formula & space group & theory & effective mass of electrons [m₀] \\
\hline
CdHg2BeTe4 & I-4 & r2SCAN+D3(BJ)-ATM & 0.08 \\